Calculated properties

1. zinc-blende boron monoarsenide, Zr–vacancy pair moving on the B sublattice, path: the lowest for long-range travel, charge -2: r2SCAN (remark: a rival form or path lies close; not checked against measurements) activation volume for migration (positive when the barrier increases with pressure) -0.7 Å^3, strain derivative of the migration barrier for biaxial strain in the (001) plane (tensile positive), minimum over orientations -199 meV/%, strain derivative of the migration barrier for biaxial strain in the (001) plane (tensile positive), maximum over orientations 153 meV/%, minimum strain derivative of the migration barrier over orientations, uniaxial stress along [110] (tensile strain positive) -184 meV/%, largest (most positive) strain coefficient of the migration energy among orientations, under uniaxial tension along [110] 139 meV/%
2. zinc-blende gallium monoarsenide in No. 216, Ni hopping between interstitial positions, path: the lowest for long-range travel, charge 0: HSE06 (remark: the same calculation in r2SCAN missed its lab check) activation volume for migration (positive when the barrier increases with pressure) -2.0 Å^3, strain derivative of the migration barrier for biaxial strain in the (001) plane (tensile positive), minimum over orientations 6 meV/%, strain derivative of the migration barrier for biaxial strain in the (001) plane (tensile positive), maximum over orientations 20 meV/%, minimum strain derivative of the migration barrier over orientations, uniaxial stress along [110] (tensile strain positive) 1 meV/%, largest (most positive) strain coefficient of the migration energy among orientations, under uniaxial tension along [110] 18 meV/%
3. zircon (ZrSiO$_{4}$), N–vacancy pair moving on the O sublattice, path: the lowest for long-range travel, charge -1: HSE06 (remark: a rival form or path lies close; not checked against measurements) activation volume for migration (positive when the barrier increases with pressure) 9.7 Å^3, strain derivative of the migration barrier for biaxial strain in the (001) plane (tensile positive) -105 meV/%, minimum strain derivative of the migration barrier over orientations, uniaxial stress along [100] (tensile strain positive) -67 meV/%, largest (most positive) strain coefficient of the migration energy among orientations, under uniaxial tension along [100] -33 meV/%
4. face-centered cubic aluminium, Au–vacancy pair moving on the Al sublattice, path: the lowest for long-range travel: r2SCAN (remark: a rival form or path lies close; the same calculation in PBEsol missed its lab check) activation volume for migration (positive when the barrier increases with pressure) 4.2 Å^3, strain derivative of the migration barrier for biaxial strain in the (111) plane (tensile positive), minimum over orientations -33 meV/%, strain derivative of the migration barrier for biaxial strain in the (111) plane (tensile positive), maximum over orientations -19 meV/%, minimum strain derivative of the migration barrier over orientations, uniaxial stress along [100] (tensile strain positive) -49 meV/%, largest (most positive) strain coefficient of the migration energy among orientations, under uniaxial tension along [100] 12 meV/%
5. cubic Y2O3 in Ia-3, Mg migration by the vacancy mechanism, path: the lowest for long-range travel, on Y's site, paired with a vacancy of Y, charge -4: HSE06 (remark: the pair may not be bound; a rival form or path lies close; not checked against measurements) activation volume for migration (positive when the barrier increases with pressure) -3.4 Å^3, strain derivative of the migration barrier for biaxial strain in the (001) plane (tensile positive), minimum over orientations -42 meV/%, strain derivative of the migration barrier for biaxial strain in the (001) plane (tensile positive), maximum over orientations 181 meV/%, minimum strain derivative of the migration barrier over orientations, uniaxial stress along [110] (tensile strain positive) -51 meV/%, largest (most positive) strain coefficient of the migration energy among orientations, under uniaxial tension along [110] 101 meV/%
6. alpha-titanium in No. 194, Ta–vacancy pair moving on the Ti sublattice, path: the lowest for long-range travel: r2SCAN (remark: a rival form or path lies close; the same calculation in PBEsol missed its lab check) activation volume for migration (positive when the barrier increases with pressure) -2.9 Å^3, strain derivative of the migration barrier for biaxial strain in the (001) plane (tensile positive) 31 meV/%, minimum strain derivative of the migration barrier over orientations, uniaxial stress along [100] (tensile strain positive) -7 meV/%, largest (most positive) strain coefficient of the migration energy among orientations, under uniaxial tension along [100] 44 meV/%
7. hafnon (hafnium(IV) silicate), C hopping between interstitial positions, path: the lowest for long-range travel along one line, charge +4: r2SCAN (remark: a rival form or path lies close; not checked against measurements) activation volume for migration (positive when the barrier increases with pressure) 0.8 Å^3, strain derivative of the migration barrier for biaxial strain in the (001) plane (tensile positive) -15 meV/%, minimum strain derivative of the migration barrier over orientations, uniaxial stress along [100] (tensile strain positive) -104 meV/%, largest (most positive) strain coefficient of the migration energy among orientations, under uniaxial tension along [100] 90 meV/%
8. theta-aluminium oxide, C–vacancy pair moving on the O sublattice, path: the lowest for long-range travel along one line, charge -2: HSE06 (remark: a rival form or path lies close; not checked against measurements) activation volume for migration (positive when the barrier increases with pressure) -3.5 Å^3, strain derivative of the migration barrier for biaxial strain in the (001) plane (tensile positive) 252 meV/%, strain derivative of the migration barrier for uniaxial stress along [100] (tensile strain positive) 198 meV/%